DFT results

Within r2SCAN, Cu4Ge2La3Sn2 (#71) is found to have a mean Bader basin volume (La) of 22.2 Å³, a mean Bader basin volume (Cu) of 16.5 Å³, a mean Bader basin volume (Sn) of 26.0 Å³ and a mean Bader basin volume (Ge) of 24.1 Å³.

Cl9CuMn2Tl3 (#12) was studied in r2SCAN+U shifted to the HSE06 gap, where its refractive index at 589 nm (at 13° from c) equals 2.00, its refractive index at 589 nm (at 10° from a) equals 2.32 and its refractive index at 589 nm (along b) equals 3.62.

Within r2SCAN, Hf3Zr4Ti (Pmm2) is found to have a volume of 22 Å³/atom.

HfLi3Se6V2 (#12) was studied in r2SCAN, where its electron mass (along b) equals 15 m_e and its electron mass (at 2° from a) equals 32 m_e.